- skippenite (Bi2Se2Te) in R-3m, +1.2% shear strain between [1-100] and [11-20]: r2SCAN+D3(BJ) mean distance to the nearest neighbour 2.935 Å, shortest distance from Bi to its first shell of neighbours 2.862 Å, longest distance from Bi to its first shell of neighbours 3.235 Å
- rhombohedral ordered Ga0.75Al0.25P0.5Sb0.5 in R3m, uniaxially strained by +2.4% along [11-20]: LDA energy relative to the unstrained cell 3.798 meV/atom, uniaxial stress, positive in tension 2.200 GPa
- tetragonal Lu2PdAg in P4/mmm, uniaxially strained by +1.5% along [110]: vdW-DF2 lowest optical phonon at the zone centre (negative if imaginary) 55.79 cm⁻¹
- tetragonal TaZn2Si in P4/mmm: PBEsol elastic Debye temperature 345.4 K
- Ag3Cu in I4/mmm: r2SCAN density 10.12 g/cm³, mean distance to the nearest neighbour 2.819 Å, lattice constant a 3.987 Å, lattice constant c 7.998 Å, mean distance from the Ag site to its 12 nearest neighbours 2.822 Å
- hexagonal CaBi in P6_3/mmc, (0001) biaxial strain, ε = -1.6%: r2SCAN+SOC volume 33.8 Å³/atom
- Ba3GeO5 in P-43m: PBEsol static permittivity 17.5
- CsK2Au3Br6 in C2/m: r2SCAN calculated smallest direct gap 3.663 eV
- Ta3W3Li4 in Amm2: r2SCAN+D3(BJ) density of states within about 0.4 eV of the Fermi level 0.751 states/eV per atom
- rhombohedral ZnIn2SnO6 in R3, uniaxially strained by -1.2% along [0001]: r2SCAN (remark: without LO-TO splitting) top optical phonon 639 cm-1
- double perovskite Sr2AlNbO6: PBEsol volume 11.7 Å³/atom
- orthorhombic YSbO4 in Cmmm: r2SCAN mean electron mass 0.34 m_e
- cubic LiLaScCd in F-43m: HSE03 elastic constant C44 28.47 GPa, Poisson's ratio (Hill average) 0.299, longitudinal speed of sound in a polycrystal 3.865 km/s, transverse speed of sound in a polycrystal 2.069 km/s, elastic Debye temperature 231.8 K
- MgO in Fm-3m: HSE06 calculated band gap 6.56 eV; vs experimental value: band gap = 7.8 eV (rock-salt, approximate)
- tetragonal Rb2Ca2SbBi in P4mm: PBEsol static permittivity 12.2
- rhombohedral NaLi2As in R3m: MACE-MPA-0 (machine-learned potential) shear modulus (Hill average) 16.45 GPa, Young's modulus (Hill average) 40.87 GPa, elastic constant C11 79.17 GPa, elastic constant C12 19.70 GPa, elastic constant C13 8.65 GPa, elastic constant C33 32.15 GPa